When the reaction O-Si(SiCl3)Cl2* + OH → O-Si(SiCl3)Cl(OH)* + Cl (ligand's substitution by a radical; following O-H* + Si2Cl6 → O-Si(SiCl3)Cl2* + HCl; the grafted Si is bonded to one O of the surface; SiCl3 = trichlorosilyl) on α-cristobalite SiO₂(101) surface with 4.9 single silanol groups/nm² (cell area 1.63 nm²) is calculated with transition-state theory on HSE06-D3(BJ)//r2SCAN+rVV10 (remark: not checked against measurements; a barrierless path may exist), the lg(r/s⁻¹) per vacant site for reaction from the gas phase at 100 °C and 1 Torr is 2.9, the lg(r/s⁻¹) per vacant site for reaction from the gas phase at 200 °C and 1 Torr is 2.8, the lg(r/s⁻¹) per vacant site for reaction from the gas phase at 300 °C and 1 Torr is 2.8 and the lg(r/s⁻¹) per vacant site for reaction from the gas phase at 400 °C and 1 Torr is 2.9. When the etch step (*Ge)(*GeH)2Ge• + CF4(g) → (*Ge)(*GeH)2GeF + CF3(g) (the dangling bond taking F from CF4) on H-covered Ge(110) with one adatom bound to each topmost Ge (cell area 1.36 nm²) is calculated with transition-state theory on HSE06-D3(BJ)//r2SCAN+rVV10 with a ωB97M-V cluster correction (remark: r2SCAN+rVV10 missed its lab check on barriers; semilocal DFT tends to lower or remove radicals' barriers), the log10 of the rate of passage through the TS in s⁻¹ per free site from the gas-phase reactant at 1 Torr and 25 °C is -27.4, the log10 of the rate of passage through the TS in s⁻¹ per free site from the gas-phase reactant at 1 Torr and 250 °C is -14.1, the log10 of the rate of passage through the TS in s⁻¹ per free site from the gas-phase reactant at 1 Torr and 600 °C is -6.8 and the log10 of the forward rate constant (s⁻¹) at 25 °C, starting from the adsorbed reactant is -19.0. We ran transition-state theory on HSE06-D3(BJ)//r2SCAN+rVV10 on the reaction GeH3SiH3(g) → GeH2SiH3* + H* (dissociative adsorption) at neighbouring atoms of two dimers in one row (bare Si and bare Si) on bare (001) face of silicon in its (2×1) phase (cell area 2.36 nm²) (remark: r2SCAN+rVV10 missed its lab check on barriers) and found that its lg(r/s⁻¹) per vacant site for reaction from the gas phase at 400 °C and 1 Torr is 4.5, its lg(r/s⁻¹) per vacant site for reaction from the gas phase at 600 °C and 1 Torr is 3.7, its lg(r/s⁻¹) per vacant site for reaction from the gas phase at 800 °C and 1 Torr is 3.2, its lg(r/s⁻¹) per vacant site for reaction from the gas phase at 1000 °C and 1 Torr is 2.9, its log_10 k(400 °C) for barrier crossing by the adsorbed reactant (k in s⁻¹) is 9.4 and its log_10 k(600 °C) for barrier crossing by the adsorbed reactant (k in s⁻¹) is 9.9. We ran transition-state theory on r2SCAN+rVV10 on the reaction N-H* + WF6 → N-WF5* + HF (first ligand exchange) on β-Si₃N₄(10-10) functionalized with 4.5 NH₂ and 4.5 NH per square nanometer (cell area 1.32 nm²) (remark: this method missed its lab check on barriers; other bonds change too) and found that its lg(r/s⁻¹) per vacant site for reaction from the gas phase at 300 °C and 1 Torr is 3.7, its lg(r/s⁻¹) per vacant site for reaction from the gas phase at 400 °C and 1 Torr is 3.2, its log_10 k(100 °C) for barrier crossing by the adsorbed reactant (k in s⁻¹) is 1.8, its log_10 k(200 °C) for barrier crossing by the adsorbed reactant (k in s⁻¹) is 4.3, its log_10 k(300 °C) for barrier crossing by the adsorbed reactant (k in s⁻¹) is 5.8 and its log_10 k(400 °C) for barrier crossing by the adsorbed reactant (k in s⁻¹) is 7.0.